Calculated properties

[HSE03] cadmium diarsenide in #98: calculated bandgap energy = 0.8 eV [lab value: band gap = 1.0 eV (tetragonal)]
[DFT-PBEsol] ordered Li2InSb0.5As0.5 in #123, m/n superlattice, m = 1, n = 1: calculated bandgap energy = 0.0 eV